Calculated properties

## α-Ge, complex of S at a substitutional site and C at a substitutional site, at the measured lattice, charge +1, spin 1/2, about C3v symmetry, nucleus: Ge with 4 Ge at 2.44 to 2.45 Å, 6.37 Å from the atom with the most spin, mean of 3 alike
HSE results
atomic spin population (Voronoi partitioning): 0.005 electrons
spin-up minus spin-down p occupation in the atom's PAW sphere: 0.003 electrons

## monoclinic HfO2, complex of Cu at an interstitial site and Mg replacing Hf, charge +2, spin 1/2, about C1 symmetry, nucleus: Hf with 7 O at 2.06 to 2.18 Å, 2.17 Å from the atom with the most spin
PBEsol on HSE06 geometries results
atomic spin population (Voronoi partitioning): -0.009 electrons